formula, method, remark, thermodynamic threshold energy at 0 K [eV]
dissociative electron capture by gaseous InF2(NH2) to give InF(NH2)⁻ and atomic fluorine, r2SCAN-D4//ωB97X-D3(BJ), not checked against measurements, 2.25
the gas-phase dissociative ionization e⁻ + CHCl2I → CHClI + Cl⁺ + 2 e⁻, ωB97M-V//ωB97X-D3(BJ), -, 16.15
gas-phase ion-pair formation e⁻ + ZrCl3(OtBu) → ZrCl2(OtBu)⁺ + Cl⁻ + e⁻, PBE0-D3(BJ)//ωB97X-D3(BJ), not checked against measurements, 8.36
gas-phase ion-pair formation e⁻ + BH2(NEtMe) → BH2⁻ + NEtMe⁺ (rearranged) + e⁻, B2GP-PLYP-D3(BJ)//ωB97X-D3(BJ), not checked against measurements; a ground state's spin is unsure, 10.58